Calculated properties

Crystal, System, Theory, Remark, "Eth (thermochemical, 0 K) [eV]"
SiCl⁺ + SiH3O⁻ channel in the electron-impact ion-pair dissociation of gas-phase SiCl(OSiH3), -, r2SCAN-D4//ωB97X-D3(BJ), not checked against measurements, 9.63
the gas-phase dissociative ionization e⁻ + Mo(NtBu)2(OH)2 → Mo(NtBu)(OH)2 + NtBu⁺ (rearranged) + 2 e⁻, -, PBE0-D3(BJ)//ωB97X-D3(BJ), not checked against measurements; a ground state's spin is unsure, 10.54
the gas-phase dissociative electron attachment e⁻ + MoBr2(CO) → MoBr(CO) + Br⁻, -, B2GP-PLYP-D3(BJ)//ωB97X-D3(BJ), not checked against measurements, -0.20
gas-phase dissociative ionization e⁻ + IMe → C5H7N2⁺ (SMILES [CH2]n1[c-][n+](C)cc1) + H + 2 e⁻, "parent molecule: 1,3-dimethylimidazol-2-ylidene", CCSD(T)//ωB97X-D3(BJ), -, 10.74
gas-phase dissociative electron attachment e⁻ + ZrEtCl3 → ZrCl3 + C2H5⁻, -, CCSD(T)//ωB97X-D3(BJ), not checked against measurements, 3.07
electron-impact cracking of MoCl3Br gas to MoCl3⁺ + Br + 2e⁻, -, PBE0-D3(BJ)//ωB97X-D3(BJ), not checked against measurements, 11.82
electron-impact cracking of SiHClBr2 gas to SiHClBr⁺ + Br + 2e⁻, -, CCSD(T)//ωB97X-D3(BJ), not checked against measurements, 11.60
gas-phase ion-pair formation e⁻ + VEtCl3 → VEtCl2⁺ + Cl⁻ + e⁻, -, PBE0-D3(BJ)//ωB97X-D3(BJ), not checked against measurements, 7.96
gas-phase dissociative ionization e⁻ + norbornadiene → C7H7⁺ (SMILES C1=CC2C=C[C]1C2) + H + 2 e⁻, "parent molecule: bicyclo[2.2.1]hepta-2,5-diene", r2SCAN-D4//ωB97X-D3(BJ), -, 11.82
gas-phase dissociative electron attachment e⁻ + SeCl(NEtMe) → Se(NEtMe)⁻ + Cl, -, r2SCAN-D4//ωB97X-D3(BJ), not checked against measurements, 1.21
the gas-phase dissociative ionization e⁻ + Ge(OEt) → Ge + OEt⁺ (rearranged) + 2 e⁻, -, PBE0-D3(BJ)//ωB97X-D3(BJ), not checked against measurements; an atom's spin-orbit lowering may be too small, 9.94
the gas-phase dissociative ionization e⁻ + Rh(MeCp)(CO)2 → Rh(CO)2⁺ + MeCp + 2 e⁻, -, r2SCAN-D4//ωB97X-D3(BJ), not checked against measurements; a ground state's spin is unsure, 11.68
dissociative electron attachment to gas-phase SnCl(OH)3 producing SnCl(OH)2⁻ and OH, -, r2SCAN-D4//ωB97X-D3(BJ), not checked against measurements, 0.21
the gas-phase ion-pair formation e⁻ + NbOBr → NbO⁺ + Br⁻ + e⁻, -, CCSD(T)//ωB97X-D3(BJ), not checked against measurements; some of this molecule's thresholds have a large triples correction, 7.74
electron-impact cracking of AsF2Cl gas to AsFCl⁺ + F + 2e⁻, -, PBE0-D3(BJ)//ωB97X-D3(BJ), not checked against measurements, 13.47
gas-phase dissociative ionization e⁻ + SeH(OEt) → Se(OEt) + H⁺ + 2 e⁻, -, CCSD(T)//ωB97X-D3(BJ), not checked against measurements, 16.58